Calculated properties

Ga2Al4AsP5 (space group P1); B1WC (remark: doubtful: it includes the strain energy of another functional's geometry); energy of mixing from Ga6AsP5 and Al6AsP5 in the R3 structure 3.544 meV/atom
Au3Cu2 (space group I4/mmm); EAM (force field); elastic constant C44 59.32 GPa; Poisson's ratio (Hill average) 0.406; longitudinal speed of sound in a polycrystal 3.888 km/s; transverse speed of sound in a polycrystal 1.547 km/s; elastic Debye temperature 213.6 K
ZrHf2ScN4 (space group P2/m), S_N defect (next to 3 Hf, 1 Sc and 2 Zr), 1 out of 16; r²SCAN; lattice constant a 5.601 Å; lattice constant b 3.240 Å; lattice constant c 5.610 Å; mean distance from the doped site to its 6 nearest neighbours 2.460 Å; change in volume per atom 3.166 %
Ag3La5 (space group P4/mmm), Sr_La defect (next to 8 Ag and 6 La), 1 out of 20; r²SCAN; lattice constant a 3.848 Å; lattice constant c 16.21 Å; mean distance from the doped site to its 14 nearest neighbours 3.592 Å; change in volume per atom 0.291 %
InZr3N (space group Cmcm); r²SCAN; density of states within about 0.4 eV of the Fermi level 0.529 states/eV per atom
Pd4RhTi5 (space group P4/mmm), (110)-oriented surface, 8.0 Å thick film; r2SCAN+D3(BJ); work function 4.16 eV
Sn2GeSi2 (space group P-1), As_Ge defect, 1 out of 6; PBEsol; density of states within about 0.4 eV of the Fermi level 0.168 states/eV per atom
SrMg5 (space group P6/mmm), Ba substituting for Sr, 1 in 12; HSE06; density of states within about 0.4 eV of the Fermi level 0.506 states/eV per atom
Pd3Ca2Sb2 (space group C2/m), (100)-oriented surface, 5.0 Å thick film; HSE06; calculated band gap 0.00 eV
CaCoC2O6 (space group R-3), neutral C vacancy, 40-atom cell; r²SCAN; mean outward shift of the defect site's first shell of neighbours 0.284 Å; largest shift of a host atom 0.463 Å
ScAg2In4 (space group P4/mmm), Ga substituting for In, 1 in 16; PBEsol; density of states within about 0.4 eV of the Fermi level 0.355 states/eV per atom
RhPdCuIn (space group F-43m); PBEsol; density of states within about 0.4 eV of the Fermi level 0.362 states/eV per atom; shear modulus (Hill average) 57.61 GPa; Young's modulus (Hill average) 156.0 GPa; elastic constant C11 214.2 GPa; elastic constant C12 160.2 GPa; elastic constant C44 95.18 GPa
Al3AuY4 (space group P4/mmm), (110)-oriented surface, 5.0 Å thick film; HSE06; calculated band gap 0.00 eV
ZrHf2Mn2S8 (space group C2); GAM; volume 22.5 Å³ per atom
ZnCu2Au (space group I-4m2), (100)-oriented surface, 5.6 Å thick film; optB88-vdW; density of states within about 0.2 eV of the Fermi level 0.330 states/eV per atom
Al8Au (space group I4/mmm), (110)-oriented surface, 12.0 Å thick film; WC (remark: doubtful: it includes the strain energy of another functional's geometry); surface energy 0.99 J/m²